crystal, symmetry, system, method, remark, result
Ni2AgSn, P63/mmc, on the lattice of Ni2InSn, PBEsol, -, density of states within about 0.2 eV of the Fermi level 0.662 states/eV per atom
Sc2HfO2, "Immm, no. 71", -, r²SCAN, -, energy of formation -2.33 eV/atom
GaAl3N4, P-43m, at 20 GPa, HSE06+BSE, -, refractive index at 589 nm with excitons 2.205
La2Rh4NiPtB2, I4/mmm, -, PET-OMat-S (machine-learned potential), -, energy of formation -0.68 eV/atom
AlB2P3, P3m1, at 8 GPa, PET-OMAD-S (machine-learned potential), without LO-TO splitting, top optical phonon 780 cm-1
ScSbO3, R3m, -, LAK, doubtful, hole mass (harmonic mean over directions) 1.837 m_e
CsTaOBr3Cl, "P1, no. 1", -, PBEsol, -, mean electronic relative permittivity 4.035; long-wavelength refractive index (mean over directions) 2.009
Al3N2P, "P3m1, no. 156", -, PET-OMAD-S (machine-learned potential), -, elastic constant C44 65.99 GPa; Poisson's ratio (Hill average) 0.280; Vickers hardness (empirical estimate) 10.56 GPa; longitudinal speed of sound in a polycrystal 8.844 km/s; transverse speed of sound in a polycrystal 4.891 km/s; elastic Debye temperature 685.8 K
ordered Mg0.75Zn0.25Pt, "I4/mmm, no. 139", -, optPBE-vdW, -, energy of formation -0.83 eV/atom
ZrTi2CuO, "I4/mcm, no. 140", -, PBEsol, -, density of states within about 0.2 eV of the Fermi level 0.857 states/eV per atom; shear modulus (Hill average) 49.61 GPa; Young's modulus (Hill average) 135.5 GPa; elastic constant C11 294.9 GPa; elastic constant C12 114.6 GPa; elastic constant C13 98.32 GPa
Pt5Ag3, R-3m, -, PBEsol, -, energy of formation -0.02 eV/atom
TlRbBi2S4, "C2, no. 5", on the lattice of CsRbBi2S4, HSE06, -, calculated smallest direct gap 2.255 eV